1. atomic I adsorbed on Ru(0001) precovered with 1.3 cod per nm², 1.59 nm² cell, cod: 1,5-cyclooctadiene: rev-vdW-DF2 (remark: this method missed its lab check on clean surfaces; the clean surface's cell may differ in width) adsorption energy relative to that on the clean surface (positive = destabilized) 0.06 eV
2. (CH3)2NNH2 adsorbed on Mo(110) precovered with 2.3 (Cp) per nm², 1.75 nm² cell: rev-vdW-DF2 (remark: this method missed its lab check on clean surfaces; the clean surface's cell may differ in width) adsorption energy relative to that on the clean surface (positive = destabilized) 0.67 eV
3. BH3* on hfac-precovered Rh(211) (1.7 hfac/nm²), 1.78 nm² cell, hfac: hexafluoroacetylacetonate: r2SCAN+rVV10//rev-vdW-DF2 (remark: the same calculation in rev-vdW-DF2 missed its lab check on clean surfaces; the layer has a lower arrangement that the search missed; the search may have missed a lower arrangement of the layer; the slab's lower magnetic state isn't used; the clean surface's cell may differ in width) adsorption energy relative to that on the clean surface (positive = destabilized) 0.08 eV
4. CH2CCHC adsorbed on Ir(111) with an O precoverage of 3.9 nm⁻², surface cell area 1.03 nm²: RPBE//rev-vdW-DF2 (remark: the same calculation in rev-vdW-DF2 missed its lab check on clean surfaces) adsorption energy relative to that on the clean surface (positive = destabilized) 0.49 eV